{"compound": "PuGa2", "space_group": "P6/mmm", "system": "(10-10) surface, ending in half a plane of Pu over Ga", "method": "r²SCAN", "surface energy γ [J/m2]": 1.34}
{"compound": "M'-YTaO4", "system": "neutral vacant yttrium site, Y-rich limit", "method": "r²SCAN", "ΔE_f [eV]": 15.05}
{"compound": "monoclinic InSiTe3", "space_group": "C2/m, No. 12", "system": "vacant tellurium site, Wyckoff 4i, x = 0.25, y = 0, z = 0.26, growth conditions giving the defect its lowest formation energy", "method": "r2SCAN+rVV10 with HSE06 band edges", "E_form (E_F at midgap) [eV]": 1.40}
{"compound": "trigonal Mo2C", "space_group": "P-31m, No. 162", "system": "dilute solid solution of bismuth", "method": "r²SCAN", "remark": "it replaces Mo", "solution energy at the solubility limit [eV]": 4.98, "volume change [Å³ per solute atom]": 10.0}